SevenNet-l3i5 (machine-learned potential) predicts that SnHf3O8 (space group Pmm2) has an E_f of -2.99 eV/atom.
PET-OMAD-S (machine-learned potential) predicts that ordered In0.8Ga0.2As (space group I-4m2) has an E_f of -0.21 eV/atom.
DFT-PBEsol predicts that Ba4Sb3 (space group I-43d) has an E_f of -1.05 eV/atom.
DFT (LDA) gives Cu6B2C3O3 (space group Pmm2) an E_f of 0.14 eV/atom.